First-principles data

ordered Ge2.5Si4.5C [No. 8], Ga on the Si site (site 6 of 9), 1 in 27
functional: SCAN+rVV10
remark: doubtful: it includes the strain energy of another functional's geometry
substitution energy: 0.76 eV